Calculated properties

* Zr2MoSi2 (space group P4/mbm), substitutional In on the Si site, on 1 of 12 sublattice sites: r2SCAN+SOC substitution energy E_sub 2.37 eV